Calculated properties

RPBE//r2SCAN+rVV10 gives the reaction O-WCl4* + H2O → O-WCl3(OH)* + HCl (co-reactant's ligand exchange; following O-H* + WCl5 → O-WCl4* + HCl; the grafted W is bonded to one O of the surface) on α-Al2O3(0001), hydroxylated, 15.3 bridging OH groups/nm² (in-plane supercell area 1.37 nm²) (remark: r2SCAN+rVV10 missed its lab check on barriers) an Ea (relative to the adsorbed state) of 0.68 eV, an ETS − E(separated reactants) of 0.43 eV, an Eb,rev referenced to the adsorbed products of 0.40 eV and a ΔE‡_overall, largest rise from any state to a subsequent one, desorption step included of 0.68 eV.
ωB97M-V/SMD//B3LYP-D4 predicts that the first transition state in the aqueous cleavage of the Si-Cl bond of Si(SiH3)3-Cl (a cluster model of silicon after a halogen's etch) by HF (1 further explicit water, etchant at 1 mol/L, associative path; at this point: Si-F forms and H transfer) has a bond order (Wiberg) of the Si–Cl linkage to the departing fragment of 0.53, an IAO partial charge of the central Si of 0.32 e, an intrinsic atomic orbital (IAO) charge of the departing chlorine of -0.55 e and a Wiberg bond order (WBO) of the forming silicon–fluorine bond of 0.24.
CCSD(T)//ωB97X-D3(BJ) gives the gas-phase dissociation GeH(OMe)3 → Ge(OMe)3 + H (remark: not checked against measurements) an energy required to break the bond at T = 0 K of 3.57 eV.
r2SCAN with semicore states gives an O atom (bonded to 1 In and 2 Ga at 1.82 to 2.11 Å) (the higher in coupling of 2 such) in amorphous indium gallium oxide with an atomic In:Ga ratio of 1:5 (quenched, defect-free, sample ID 6) (remark: such values missed their lab check; a learned potential made the glass) a ¹⁷O NMR quadrupolar coupling parameter C_Q of 5.13 MHz.
DD-PBE0 + transition-state theory with r2SCAN prefactors gives interstitial H in amorphous InGaZnO4 of low density (5.24 g/cm³) (mean over samples) (remark: a learned potential made the glass; the activation energy is too high, to judge by measurements) a log₁₀(D / cm² s⁻¹) at 100 °C for EF = E_CBM, including trapping at q = -1 of -23.8, a log₁₀(D / cm² s⁻¹) at 200 °C for EF = E_CBM, including trapping at q = -1 of -19.0, a log₁₀(D / cm² s⁻¹) at 300 °C for EF = E_CBM, including trapping at q = -1 of -15.9 and a log₁₀(D / cm² s⁻¹) at 400 °C for EF = E_CBM, including trapping at q = -1 of -13.7.
r2SCAN+rVV10 predicts that O2 adsorbed on GaN(10-10), with one OH on each top Ga and one H on each top N (coverage 1.01 per nm², intact) has a nearest nonbonded approach of adsorbate O to surface H of 2.62 angstrom and a largest Δd(O-O) on adsorption of 0.000 angstrom.
HISS gives interstitial-type Cu defect near the boundary of non-crystalline HfO2 on non-crystalline In3GaZn2O8 (0.5 Å deep in a-In3GaZn2O8 from interface 2, coordination 4 O + 1 Zn (q = +3), 2 O + 1 Zn (q = +1)) (remark: one site in one model; includes a wider rearrangement of the stack; not converged with the cell's size) an effective U for charge state +2 of 2.09 eV.
rev-vdW-DF2//r2SCAN+rVV10 gives the etch step (*O)2SiF2 + HF(g) → (*O)SiF3 + *OH (HF breaking the Si-O back bond, with a neighbouring group of the surface as the proton's relay; once the site has reacted with 1 HF) on a-SiO2 (1.4 free OH nm⁻²) (attack on the 1.60 Å bond of the Si with pre-reaction bonds to F (1.58, 1.58 Å) and O (1.59, 1.60 Å), in a cell of 1.45 nm²) (remark: not checked against measurements; one patch of a glass that a learned potential made; one site of one small amorphous model; other bonds change too; the surface is metastable, as it has a lower form) a ΔE (separated reactants → product) of 0.02 eV.
RPBE gives Mo on Au's site next to a vacancy of Au in Au in Fm-3m (in the lowest form on its migration path) a solute local moment of 2.3 μ_B and a defect-induced change in total magnetic moment of 3.5 μ_B.
transition-state theory with Eckart tunneling on r2SCAN-D4//ωB97X-D3(BJ) predicts that the gas-phase protolysis RhCp(CO)2 + CH3C(O)OH → Rh(CH3C(O)O)(CO)2 + CpH (remark: the same calculation in ωB97M-V missed its lab check on rates; part of the path wasn't followed, so the barrier may be higher) has a log10 of the bimolecular rate constant in cm³/(molecule·s) at 100 °C (high-pressure limit) of -24.2, a log10 of the bimolecular rate constant in cm³/(molecule·s) at 200 °C (high-pressure limit) of -22.4, a log10 of the bimolecular rate constant in cm³/(molecule·s) at 300 °C (high-pressure limit) of -21.2 and a log10 of the bimolecular rate constant in cm³/(molecule·s) at 400 °C (high-pressure limit) of -20.2.
HSE06 on r2SCAN geometries predicts that an O atom (bonded to 1 In, 2 Ga and 1 Zn; 3.21 Å from the defect) at an O vacancy (charge 0; the missing O was bonded to 1 In and 2 Ga; nearest metals Ga at 1.6 Å, Ga at 1.6 Å, In at 2.9 Å, Ga at 3.1 Å and Zn at 3.1 Å) in amorphous mixed oxide of indium, gallium and zinc in the atomic proportions 1:2:1 (remark: such values missed their lab check; a learned potential made the glass) has a ¹⁷O NMR quadrupolar coupling parameter C_Q of 1.71 MHz.
HSE06 on r2SCAN+rVV10 geometries predicts that the antipolar Pbca phase of HfO2 with Y and Ta substituted on 6.25% and 6.25% of the cation sites, respectively (in-plane lattice fixed to the polar phase's (001) plane at -2% biaxial strain, most stable orientation of this phase, one Hf28Y2Ta2O64 special quasirandom structure) (remark: not checked against measurements) has an energy relative to the polar orthorhombic Pca2_1 film of -52.7 meV per formula unit.
PBE0-D3(BJ)/SMD//B3LYP-D4 gives the cleavage of the Sc–O bond by H3PO4 in water for the Sc(OH)2(H2O)-OSc(OH)2(H2O) cluster model of Sc2O3 (microsolvated by 3 extra waters, 1 mol/L etchant, metal binds the entering ligand first) (remark: this method missed its lab check; a structure keeps a stray imaginary mode; includes the metal's uptake of water; the metal may hold too few waters; forms with a further bridge, which can be much lower, were left out) a ΔG of the reactant complex vs. separated reactants (25 °C) of -106.6 kJ/mol.
r2SCAN gives a Ta_Si center in Pd2Si in No. 189 (most stable of the symmetry-inequivalent sites) a partial charge on tantalum from Bader analysis of 1.62 e, a μ(Ta) of 0 μ_B, a relaxation volume of 8.8 Å^3, a shortest tantalum-palladium distance of 2.55 angstrom and a shortest tantalum-silicon distance of 3.05 angstrom.
rev-vdW-DF2 gives a bilayer of BiTeBr (Te-Bi-Br from the bottom) on BiTeBr (Br-Bi-Te from the bottom) in AcB BaC stacking (stacking sequence read from the bottom up, capital letters denote anions) (remark: not checked against measurements; sensitive to the choice of valence shells) an E_rel (reference: AcB CbA stacking) of 93.04 meV per unit cell and an interlayer distance between facing atomic planes of 3.972 angstrom.
r2SCAN predicts that nitrogen substituting for oxygen together with added fluorine near the amorphous Al2O3/amorphous InGaZnO4 interface (depth in a-InGaZnO4 = 0.2 Å, relative to interface 1) (remark: one site in one model; one charge is only metastable; the glass itself may hold the carrier; includes a wider rearrangement of the stack; an unsure charge correction; its depth differs with its charge; the same calculation in HSE06 missed its lab check) has an ε(+6/+4) − E_VBM, a-InGaZnO4 of -0.07 eV.
r2SCAN predicts that TaAl3 in I4/mmm (D022 structure, in compression along [100], other stresses relaxed) has an elastic modulus E in the small-strain limit of 227 GPa.
r2SCAN ΔSCF on r2SCAN+rVV10 geometries gives an O atom (in CHO2; bonded to C, and to Hf of the surface; one of 2 alike) of reacted HCOOH (split into CHO2 (on Hf) and H (on O)) on clean m-HfO2(001) (adsorbed at a surface density of 0.95 × 10¹⁴ per cm²) (remark: its lab check passed, but had no case like this; the surface is metastable, as it has a lower form; other products may be lower) an O 1s BE (vs. E_vac of the adsorbate-free surface, one-point calibration to experiment) of 538.33 eV, an O 1s binding energy shift relative to the substrate peak of 2.29 eV, an O 1s initial-state shift vs. the substrate line of 1.23 eV and a screening component of the substrate-referenced oxygen 1s binding-energy shift of 1.06 eV.
TASK on r2SCAN geometries gives anatase-phase TiO2 (space group I41/amd) with 0.781% of the O atoms replaced by H (4.6×10²⁰ cm⁻³) (neutral dopants arranged periodically, fixed undoped r2SCAN cell, without spin-orbit interaction) (remark: the same calculation in HSE06 missed its lab check) a rigid-band electron optical effective mass of the undoped host at equal carrier density of 0.811 m₀ and a rigid-band unscreened plasma energy of the pristine host at equal electron density of 0.881 eV.
r2SCAN with HSE06 band edges predicts that a Ta_i center in cubic ZnS (remark: a lower state may be missing; spin-orbit coupling matters here, and is left out; less sure for a partly filled d or f shell; the host's gap may be too narrow) has a double donor level (2+/+) above Ev of 2.22 eV, a double donor level (2+/+) below Ec of 1.16 eV, a transition level (+/−) above Ev of 2.97 eV and a transition level (+/−) below Ec of 0.40 eV.
ωB97X-D3(BJ) predicts that the protonolysis reaction WOF2I2(g) + HI(g) → WOFI3(g) + HF(g) has an internuclear separation of the reacting W–F bond in the first reactant of 1.85 angstrom, a first-reactant Mayer bond order for the W–F bond that undergoes reaction of 1.02, a q_Hirshfeld(W) in the first reactant of 0.71 e, a r(H-I) for the reacting bond of reactant 2 of 1.61 angstrom and a BO_Mayer(H–I) of the reacting bond in reactant 2 of 0.99.
HISS predicts that a near-interface O vacancy complexed with 2 H atoms for SiO2 on the polar faces of GaN (a-SiO2/GaN(000-1) N-face, interface 2, 1.4 Å into the a-SiO2) (remark: one site in one model; includes a wider rearrangement of the stack; the same calculation in HSE06 missed its lab check) has a Fermi level position above the GaN VBM where the stable charge state changes between +2 and 0 of 2.70 eV.
r2SCAN on PBEsol geometries gives randomly placed Si vacancies in Ti5Si3 in P63/mcm (6.2 per 100 lattice sites, or 17% of the Si sites, begun with parallel moments) (remark: this functional tends to overestimate metals' moments; relaxed without spin) a DOS at EF of 0.68 states/(eV atom).
r2SCAN+rVV10 predicts that the reaction PH3(g) → PH2* + H* (dissociative adsorption; PH2 goes to the Al atom and H to the As atom) at two bonded surface atoms (bare Al and bare As) on bare GaAs(110) surface (in-plane supercell area 1.35 nm²) has a Bader net atomic charge on the reacting As atom, transition state of -0.90 e, a Bader net atomic charge on the reacting Al atom, transition state of 2.09 e, a Bader net atomic charge on the reacting P atom, transition state of 0.51 e and a Bader net atomic charge on the reacting H atom, transition state of 0.02 e.